compound	symmetry	method	remark	result
tetragonal Ca3AgMg2	No. 123	HSE	without LO-TO splitting	highest optical phonon frequency at Γ 202 1/cm
trigonal ordered Rb0.5Na0.5ZnAs	No. 164	GAM	-	formation energy from the elements -0.22 eV per atom